Simulation summary

PBE+D3(BJ) run on WMo2S6 (Cm), sheet, 1 layer finished: EA = 4.01 eV
r²SCAN+rVV10 run on PbSnO2 (I-4m2, #119), atomically thin sheet, 2 layers thick finished: EA = 2.96 eV
r²SCAN+rVV10 run on WSTe (P-6m2, #187), neutral W-on-Te antisite defect (site 2 of 2), supercell size: 36 atoms finished: average nearest-neighbor outward relaxation at the defect site = -0.171 angstrom, max. displacement of host atoms = 0.172 angstrom
r²SCAN+D3(BJ)-ATM run on Sb4S3Te3 (Cm) (remark: doubtful: it includes the strain energy of another functional's geometry) finished: formation enthalpy = -0.18 eV atom⁻¹
GGA-PBEsol run on Ta2GeTe (010) surface (Imm2, #44), t_film = 3.6 Å finished: theoretical VBM–CBM gap = 0.00 eV
GGA-PBEsol run on Ag6Pb6Au2BiSb (Amm2) finished: average distance between Bi and its 6 nearest neighbours = 3.243 angstrom
optB88-vdW run on tetragonal WSi2 (I4/mmm), (100) surface, 4.8 Å film finished: N(E) within ~0.2 eV of E_F = 0.867 states/eV per atom
PW91 run on α-Ge3N4, neutral interstitial N, Ge-rich case, periodic cell with 28 atoms (remark: doubtful: it includes the strain energy of another functional's geometry) finished: defect formation enthalpy ΔH_f = 3.89 eV
HSE run on CuTlSe2 (I-42d) finished: theoretical VBM–CBM gap = 0.00 eV
GGA-PBE run on B2 CoAl (Pm-3m, #221), neutral Co vacancy, supercell size: 32 atoms finished: average nearest-neighbor outward relaxation at the defect site = -0.062 angstrom, max. displacement of host atoms = 0.062 angstrom
PBEsol+D3 run on AuCuSb2 (10-10) surface (P-3m1, #164), t_film = 11.1 Å finished: electron work function = 4.32 eV
GGA-PBE run on NaLi3I4 (Pm-3m) (remark: doubtful) finished: reciprocal of the direction-averaged inverse hole effective mass = 0.688 m0
GGA-PBEsol run on hcp Ag (P63/mmc), (10-10) surface, 14.9 Å film finished: electron work function = 4.49 eV [experiment: Ag (Fm-3m): work function 4.31 eV (zero-temperature intercept of linear fit in T)]
r²SCAN run on orthorhombic NiSi (001) surface (Pnma, #62), t_film = 5.5 Å finished: surface formation energy = 2.02 J/m^2
GGA-PBEsol run on TiTaC2 (P4/mmm, #123) finished: cell volume per atom = 10.5 Å³/atom
GGA-PBE run on Ca3Ag3AsP2 (P-6, #174) (remark: doubtful: it includes the strain energy of another functional's geometry) finished: mixing energy relative to CaAgAs and CaAgP in the P-62m structure = 4.037 meV/atom